First-principles data

compound, space group, case, functional, volume [Å³ per atom]
Al2GaInO6, Cm, +3% (100) biaxial strain, PBEsol, 11